First-principles data

Within r²SCAN, WO3 (space group Pm-3m) (+1% biaxial strain in the (001) plane) (remark: doubtful) is found to have a mh* (harmonic average over directions) of 1.688 m_e.

rock-salt magnesium sulfide (+2% biaxial strain in the (001) plane) was studied in WC, where its mh* (harmonic average over directions) equals 0.480 m_e.

Within PBEsol+SOC, an isolated sheet of hafnium oxide is found to have a mh* (harmonic average over directions) of 2.309 m_e.

HfPtS2Se2 (space group P3m1, no. 156) was studied in PBE+D3(BJ) (remark: doubtful: the gap is so narrow that the bands may be inverted), where its mh* (harmonic average over directions) equals 0.907 m_e.

Within LDA+U, manganese gallate (space group Fd-3m, no. 227) (remark: doubtful) is found to have a mh* (harmonic average over directions) of 2.779 m_e.

Within GGA-PBEsol, Cs2AgBiIBr5 (space group I4mm, no. 107) is found to have a mh* (harmonic average over directions) of 0.328 m_e.

Within r²SCAN, Sc2Ti2O7 (space group C2/m) (+1.5% uniaxial strain along [100]) (remark: doubtful) is found to have a mh* (harmonic average over directions) of 1.466 m_e.

Within r²SCAN, K2LiBiCl6 (space group P4/mmm) is found to have a mh* (harmonic average over directions) of 0.234 m_e.

Within GGA-PBEsol, lutetium sulfide (space group R-3c, no. 167) (-1% uniaxial strain along [11-20]) is found to have a mh* (harmonic average over directions) of 0.493 m_e, an E(ε) − E(0) of 0.547 meV per atom and a uniaxial normal stress (compression negative) of -0.692 GPa.

Within GLLB-SC, ZrGeSiO6 (space group P2) (remark: doubtful) is found to have a mh* (harmonic average over directions) of 3.371 m_e.

Within GGA-PBEsol, AlBN2 (space group R3m, no. 160) (-1% biaxial strain in the (0001) plane) (remark: doubtful) is found to have a mh* (harmonic average over directions) of 0.716 m_e.

CdZnTe2 (space group P-4m2) was studied in r²SCAN, where its mh* (harmonic average over directions) equals 0.222 m_e.